First-principles data

1. AgPbSeF (space group P4/nmm): SCAN (remark: doubtful: it includes the strain energy of another functional's geometry) energy of formation -1.09 eV/atom
2. Ga₂ClBr₅ (space group Pm): r2SCAN+D3(BJ) energy of formation -1.08 eV/atom
3. InGa₄NAs₄ (space group R3m): rMS-RPBEl (remark: doubtful: it includes the strain energy of another functional's geometry) energy of formation -0.19 eV/atom
4. Zr₆CuBi₂ (space group P6̄2m): r2SCAN-L energy of formation -0.30 eV/atom
5. Zr₂FeIn₃ (space group P6₃/mmc): r2SCAN (remark: not the ground state; doubtful) energy of formation -0.17 eV/atom
6. BaCrV₂O₈ (space group P3̄m1): MS2 (remark: doubtful: it includes the strain energy of another functional's geometry) energy of formation -2.42 eV/atom
7. Na₂MgTiS₄ (space group I4̄2m): HSE06 energy of formation -1.35 eV/atom
8. CaNiPH (space group P6₃mc): PBEsol energy of formation -0.64 eV/atom